Calculated properties

Within GGA-PBEsol, a neutral Al-on-P antisite (next to 2 Al and 2 B) in GaAl3B2P6 (C2) (36-atom cell, from the pure elements) is found to have a formation energy E_f of 2.21 eV.
Neutral Vac_Ga (4-fold site) in Ba2Pt4Ga3Sb (C222, no. 21) (relative to the pure elements, supercell of 30 atoms) was studied in GGA-PBEsol, where its formation energy E_f equals 1.30 eV.
Neutral Vac_Se (4-fold site) in La2Se3 (P2_1/m, no. 11) (selenium-rich, 30 atoms/cell) was studied in r2SCAN+D3(BJ), where its formation energy E_f equals 3.41 eV.
Within PET-OMat-S (machine-learned potential), neutral Vac_Cr in TiCrN (P4/nmm, no. 129) (relative to the pure elements, supercell of 24 atoms) is found to have a formation energy E_f of 2.42 eV.
Neutral Be_i in Be2H4BNO3F2 (R3, no. 146) (relative to the pure elements, supercell of 52 atoms) was studied in rVV10 (remark: doubtful: the cells may differ in a second way, such as a distortion that only some of them made, so their differences needn't come from the stated change), where its formation energy E_f equals -0.71 eV.
Within HSE, neutral Ge_Mn in MnGeCl4 (C2/m, no. 12) (relative to the pure elements, supercell of 36 atoms) (remark: doubtful: it includes the strain energy of another functional's geometry) is found to have a formation energy E_f of 2.70 eV.
A neutral Mg vacancy (next to 1 Ag, 4 Au, 6 Mg and 3 Rh) in Mg4RhAu2Ag (R-3m) (32-atom cell, from the pure elements) was studied in BEEF-vdW (remark: doubtful: it includes the strain energy of another functional's geometry), where its formation energy E_f equals 1.25 eV.
Within HSE, neutral Vac_O in RaMnTeO6 (P312, no. 149) (relative to the pure elements, supercell of 27 atoms) (remark: doubtful: it includes the strain energy of another functional's geometry) is found to have a formation energy E_f of 3.12 eV.
Within rev-vdW-DF2, neutral Vac_Nb in NbWTe4 (P-3m1, no. 164) (relative to the pure elements, supercell of 48 atoms) (remark: doubtful: it includes the strain energy of another functional's geometry) is found to have a formation energy E_f of 2.18 eV.
A neutral Te-on-Se antisite in Y8SiTe3Se3 (R-3m) (30-atom cell, from the pure elements) was studied in rev-vdW-DF2 (remark: doubtful: it includes the strain energy of another functional's geometry), where its formation energy E_f equals 1.25 eV.
Neutral O_i in MgNiZn11 (P-1, no. 2) (relative to the pure elements, supercell of 26 atoms) was studied in optB88-vdW (remark: doubtful: it includes the strain energy of another functional's geometry), where its formation energy E_f equals -2.27 eV.
Neutral Vac_As (site 2 of 3) in Zr2CuAs4 (P-4m2, no. 115) (relative to the pure elements, supercell of 28 atoms) was studied in r2SCAN+rVV10+SOC (remark: doubtful: it includes the strain energy of another functional's geometry), where its formation energy E_f equals 0.45 eV.